First-principles data

DFT-r2SCAN predicts that Bi2SnO6 (bismuth tin oxide) (space group No. 33) has a magnetic moment of 0.00 μB/atom.